Simulation summary

| compound | symmetry | functional | EFG V_zz (Na) [×10²¹ V/m²] | EFG asymmetry parameter η at the Na site | magnitude of e²qQ/h at the Na site [MHz] | max. NQR freq. (Na) [MHz] | EFG V_zz (C) [×10²¹ V/m²] | EFG asymmetry parameter η at the C site |
|---|---|---|---|---|---|---|---|---|
| CH4EuNaO7P2 | P21/c | r2SCAN+rVV10 | 0.81 | 0.64 | 2.04 | 1.09 | 0.145 | 0.57 |